amorphous SiO2 with 4.1×10¹⁴ OH/cm², reaction Mo(CO)6 → Mo(CO)5* + CO at a full inhibitor layer of CF3COOH (bound by CF3COOH + OH* → C2O2F3* + H2O; 3.4 per nm²), less one molecule per cell,, cell footprint 1.45 nm² / optB88-vdW//r²SCAN+rVV10 (remark: not checked against measurements; one patch of a glass that a learned potential made; the slab has a lower form) / TS energy relative to separated reactants: 0.54 eV / activation energy from the adsorbed state: 1.36 eV / TS energy on the inhibited surface relative to that on the uninhibited surface, each at its best site: 0.40 eV / reaction energy from the separated reactants to the adsorbed products: 0.15 eV / reaction energy including product desorption, relative to the separated reactants: 0.46 eV